When Sb substituting for Ge (site 1 of 3) in Ge3Si7 (Cm) (1 in 9) is calculated with PBEsol, the cell parameter a is 6.764 Å, the b-axis length is 3.913 Å, the c is 16.11 Å, the average distance from the dopant site to its 4 nearest neighbors is 2.586 Å and the atomic volume change ΔΩ/Ω_0 is 1.191 %.